When MoCoCu2 (space group P4mm) is calculated with GGA-PBEsol, the formation energy is 0.14 eV/atom.

We ran GGA-PBEsol on TaMo (space group Pm-3m, cubic) and found that its formation energy is -0.19 eV/atom.

We ran r2SCAN meta-GGA on HfMoTi₂N₄ (space group I-4m2, tetragonal) and found that its formation energy is -1.49 eV/atom.

We ran RPBE on AgCu₂Al (space group P-3m1, trigonal) and found that its formation energy is -0.02 eV/atom.

When TaVC (space group P3m1, trigonal) is calculated with r2SCAN meta-GGA, the formation energy is -0.61 eV/atom.

We ran PET-OMAD-S (machine-learned potential) on Sr₄Te₃S (space group Pm-3m, cubic) and found that its formation energy is -1.79 eV/atom.

When Rb₃NbO₈ (space group I-42m, tetragonal) is calculated with DFT-LDA, the formation energy is -1.69 eV/atom.

When Zr₂TiC₃ (space group I4/mmm, tetragonal) is calculated with PET-OMAD-S (machine-learned potential), the formation energy is -0.86 eV/atom.

We ran LAK on YAg₂Sn (space group Fm-3m, cubic) and found that its formation energy is -0.24 eV/atom.

We ran DFT-LDA on Li₅Zn₂ (space group R-3m, rhombohedral) and found that its formation energy is -0.11 eV/atom.

When Sc₄AgRh₃ (space group Im-3m, cubic) is calculated with DFT-LDA, the formation energy is -0.82 eV/atom.

When Cd2HgSeTe2 (space group I-4m2) is calculated with PET-OMat-S (machine-learned potential), the formation energy is -0.40 eV/atom.